Calculations on ZnCdSn2P2As2 (C2) (+3% uniaxial strain along [001]) with HSE06 hybrid DFT yield a calculated smallest direct gap of 0.792 eV, an energy relative to the unstrained cell of 4.259 meV/atom and a uniaxial stress, positive in tension of 1.845 GPa.